DFT results

When the Ir_Sn defect in pyrite-type tin dioxide (Pa-3, no. 205) (sublattice concentration 1/8) is calculated with mBJ, the total magnetic moment per cell is 1 Bohr magnetons and the highest spin magnetic moment among all atomic sites is 0.743 Bohr magnetons.
We ran DFT-PBEsol on the Na_Al defect in orthorhombic magnesium aluminate (Cmcm, no. 63) (25% Na-doped) and found that its total magnetic moment per cell is 2 Bohr magnetons and its highest spin magnetic moment among all atomic sites is 0.570 Bohr magnetons.
When the K_Ca defect in fluorite calcium fluoride (25% K-doped) is calculated with DFT-r2SCAN, the total magnetic moment per cell is 1 Bohr magnetons and the highest spin magnetic moment among all atomic sites is 0.129 Bohr magnetons.
When the Sn_Bi defect (site 2 of 2) in rhombohedral barium bismuthate (R3, no. 146) (sublattice concentration 1/8) is calculated with DFT (LDA) (remark: doubtful: a missing or small moment may come from starting with too little spin, or none), the total magnetic moment per cell is 0.001 Bohr magnetons and the highest spin magnetic moment among all atomic sites is 0.000 Bohr magnetons.